compound & symmetry & system & functional & remark & electron effective mass [m_0] \\
\hline
rhombohedral BiSbSTe$_2$ & R3m & -1% biaxial strain parallel to (0001) & LDA & - & 0.17 \\
tetragonal SbFeO$_3$ & P4mm & - & rev-vdW-DF2 & - & 1.87 \\
rhombohedral Bi$_3$AlO$_6$ & R3 & - & PBE & - & 1.56 \\
LaBiAl2O6 & I-42m & -1.5% uniaxial strain along [001], other dimensions held & PBEsol & - & 0.29 \\
trigonal Mg$_3$H$_4$O$_5$ & P$\bar{3}$m1 & ε = +2.4% along [1$\bar{1}$00], all other strain components zero & PBEsol+D3 & - & 0.41 \\
tetragonal Ga$_2$AlSb$_3$ & I$\bar{4}$m2 & - & AM05 & - & 0.03 \\
LaAlO3 & I4/mcm & +3% shear strain between [110] and [001] & r²SCAN & - & 0.64 \\
monoclinic TaNbO$_5$ & P2/m & +1.12% [010]/[100] shear strain & PBEsol & doubtful & 0.41 \\
Pb2HfTiO6 & Amm2 & - & PBE & doubtful & 0.51 \\
trigonal Al$_4$Se$_3$S & P3m1 & - & rev-vdW-DF2 & - & 0.79 \\
Ca2OF2 & Cmmm & - & TPSS & - & 0.64 \\
trigonal InGa$_3$P$_4$ & P3m1 & - & r²SCAN & - & 0.19 \\
hexagonal Al$_2$SeS & P$\bar{6}$m2 & cell parameters taken from Ga$_2$SeS & PBE+D3(BJ) & - & 0.62 \\
Bi2Sb2S3Te3 & R3m & +2% biaxial strain in the (001) plane & PBE+D3(BJ) & doubtful & 0.22 \\
rhombohedral Cr$_2$O$_3$ & R$\bar{3}$c & +1% biaxial strain parallel to (11$\bar{2}$0) & PBEsol & doubtful: the result may have an error that comes from the set-up or the analysis & 1.94 \\
tetragonal SrYGaO$_4$ & I4mm & 8 GPa & PBE & - & 0.57 \\